{"formula": "Ga5As2Sb3", "sg": "Imm2", "case": "(100) surface, 6.3 Å film", "xc": "GGA-PBEsol", "electron affinity [eV]": 4.72}
{"formula": "Hf2TiCN2 (010) surface", "sg": "Imm2, No. 44", "case": "film thickness 9.0 Å", "xc": "WC", "work function [eV]": 2.72}
{"formula": "Mg2AgCuAs2", "sg": "P-4m2, No. 115", "case": "Pb dopant on an As site (Pb_As), 1/8 substitution", "xc": "GGA-PBE", "lattice constant a [Å]": 4.100, "lattice constant c [Å]": 6.691, "mean distance from the doped site to its 9 nearest neighbours [Å]": 2.917, "change in volume per atom [%]": 2.882}
{"formula": "K4SeTe (11-20) surface", "sg": "R-3m, No. 166", "case": "film thickness 5.6 Å", "xc": "GGA-PBEsol", "electron affinity [eV]": 1.70}
{"formula": "TaIrSi2", "sg": "Pmn21", "case": "(010) surface, 11.2 Å film", "xc": "PET-MAD-S 1.6 (machine-learned potential)", "surface energy [J/m2]": 1.86}
{"formula": "BaTaS3", "case": "(10-10) film, about 12 Å thick, with Te for the outermost S", "xc": "r²SCAN", "remark": "doubtful", "density of states within about 0.2 eV of the Fermi level [states/eV per atom]": 0.211}
{"formula": "TaWN2", "sg": "Pmm2, No. 25", "case": "neutral H in an interstitial position (H_i), cell size N_atoms = 24", "xc": "r2SCAN+D3(BJ)+SOC", "density of states within about 0.4 eV of the Fermi level [states/eV per atom]": 0.377}
{"formula": "YTaSi2", "sg": "Pmc2_1, No. 26", "xc": "GGA-PBEsol", "lattice constant a [Å]": 3.784, "lattice constant b [Å]": 5.300, "lattice constant c [Å]": 6.947, "density [g/cm³]": 7.770, "mean distance to the nearest neighbour [Å]": 2.571, "shortest distance between two atoms [Å]": 2.428}